DFT results

ordered ZnS0.5Se0.5 (space group P3m1) (-1.5% (0001) biaxial strain, out-of-plane dimension fixed) was studied in GGA-PBEsol, where its strain energy equals 6.283 meV atom⁻¹ and its average in-plane stress (tensile positive) equals -2.740 GPa.